DFT results

DFT (r2SCAN) gives F4 H1 Li5 (R-3m) (+4.5% (0001) biaxial strain) a calculated direct band gap of 6.383 eV. B1WC gives Na2 Se5 (C2/m) a calculated direct band gap of 1.437 eV. When unstrained RbF (Fm-3m) is measured, the band gap is 10.4 eV. HSEsol predicts that rock-salt RbF (Fm-3m) (+2% uniaxial strain along [110], other dimensions held) has a calculated direct band gap of 7.642 eV. DD-RSH-CAM predicts that C2H8FN4O4P (Cc) (uniaxial strain ε = -1.5% along [001]) has a calculated direct band gap of 9.651 eV. hybrid DFT (HSE06) predicts that PbCd2SeTe2 (P3m1) has a calculated direct band gap of 1.626 eV. vdW-DF-C09 gives C4 F2 In1 O2 (P-1) a calculated direct band gap of 1.625 eV. hybrid DFT (HSE06) predicts that Se4 Sn1 Ti1 (P-42c) (under 4.5 GPa pressure) (remark: doubtful) has a calculated direct band gap of 0.922 eV. HSEsol predicts that C3 Se8 (P-1) has a calculated direct band gap of 2.091 eV. DFT-PBEsol gives Al1 Nb1 O6 Sr2 (P4/mmm) (uniaxial strain ε = -1% along [001]) a calculated direct band gap of 1.108 eV. DFT (LDA) predicts that Al5 As1 Ga1 P5 (P3m1) (-3.6% (0001) biaxial strain) has a calculated direct band gap of 1.879 eV. optPBE-vdW gives C10H6N2O4 (P-1) a calculated direct band gap of 1.984 eV. PBEsol+D3(BJ) predicts that C4H10N12O8 (C2/c) (under 1.5 GPa pressure) has a calculated direct band gap of 3.261 eV. OFR2 gives Ag2 Ba2 Se1 Te2 (C2/m) a calculated direct band gap of 1.407 eV. GLLB-SC gives Al6 S1 Se3 Te2 (P3m1) ((0001) in-plane biaxial strain of +2%, no out-of-plane cell relaxation) a calculated direct band gap of 2.830 eV. r²SCANh predicts that Rh1 Sn1 Te1 (P21/c) (-3% (010) biaxial strain) has a calculated direct band gap of 0.782 eV. r²SCAN+D3(BJ) predicts that Ca1 Ge1 Mg1 (P-62m) (uniaxial strain ε = +0.8% along [0001]) (remark: doubtful: the gap is so narrow that the bands may be crossed or inverted) has a calculated direct band gap of 0.082 eV.